First-principles data

Sn₂KF₅ (P3, #143) / r2SCAN (remark: without LO-TO splitting) / highest Γ-point phonon frequency 523 1/cm
KNa₂LiS₂O₈ (P3, #143) / r2SCAN (remark: without LO-TO splitting) / highest Γ-point phonon frequency 1198 1/cm
HfCdF₆ (R3̄, #148) / r2SCAN (remark: without LO-TO splitting) / highest Γ-point phonon frequency 640 1/cm
ilmenite-type VCuO₃ (R3̄, #148) / r2SCAN (remark: without LO-TO splitting) / highest Γ-point phonon frequency 711 1/cm